DFT results

formula; space group; case; theory; remark; formation energy from the elements [eV per atom]
Ga₂GeTe; I4̄2d, #122; -; PET-MAD-S 1.6 (machine-learned potential); -; -0.25
ScRhAu2; I4/mmm; -; SevenNet-0 (machine-learned potential); doubtful: it relaxed to a cell whose proportions differ from the given one's by over 8%; -0.67
SrBaCdPbTe₄; P1̄, #2; -; SevenNet-l3i5 (machine-learned potential); -; -1.03
Bi₃SbS₂Te₄; Pm, #6; atomically thin sheet, 1 monolayer; rVV10; -; -0.18